First-principles data

Q: What does DFT (r2SCAN) give for AlLu3O6 (space group Cmc21)?
A: The ΔE_f is -3.7 eV/atom.

Task: estimate the DFT (r2SCAN) result for ZnBeF4 (space group I41/amd).
Answer: ΔE_f -3.0 eV/atom

Task: estimate the DFT (r2SCAN) result for Al4NiFe3 (space group P4/mmm).
Answer: ΔE_f -0.3 eV/atom

Task: estimate the DFT (r2SCAN) result for Ni2LaSbP (space group P4/nmm).
Answer: ΔE_f -0.9 eV/atom

Q: What does DFT (r2SCAN) give for NpThO4 (space group Fd-3m)?
A: The ΔE_f is -3.9 eV/atom.

Q: What does HSE06+D3 give for RbGeBr3 (rubidium germanium tribromide) (space group R3m)?
A: The ΔE_f is -1.2 eV/atom.

Task: estimate the DFT (PBEsol) result for SnPt3 (space group P-6m2).
Answer: ΔE_f -0.3 eV/atom
Experimentally, SnPt3 (phase not stated) has a formation enthalpy of -200 kJ/mol.

Q: What does r2SCAN+rVV10 give for Cs2MgTe2 (space group P42/mcm)?
A: The ΔE_f is -1.3 eV/atom.

Q: What does DFT (r2SCAN) give for NbTi4N5 (space group C2/m)?
A: The ΔE_f is -1.8 eV/atom.

Q: What does DFT (r2SCAN) give for RuFeGe3 (space group P-4c2)?
A: The ΔE_f is -0.1 eV/atom.

Q: What does r2SCAN+rVV10 give for GeSi2O6 (space group P42/mnm)?
A: The ΔE_f is -2.6 eV/atom.

Q: What does r2SCAN+rVV10 give for Rh2MgCa6 (space group Immm)?
A: The ΔE_f is -0.2 eV/atom.

Q: What does DFT (r2SCAN) give for RhPt6Ge (space group I-42m)?
A: The ΔE_f is -0.1 eV/atom.

Q: What does DFT (r2SCAN) give for Hf4Sc8KC9Cl6 (space group C2/m)?
A: The ΔE_f is -1.4 eV/atom.

Task: estimate the DFT (r2SCAN) result for Pt2W2Ti3C4 (space group R-3m).
Answer: ΔE_f -0.6 eV/atom

Task: estimate the r2SCAN+rVV10 result for SnOF2 (space group Cmcm).
Answer: ΔE_f -2.4 eV/atom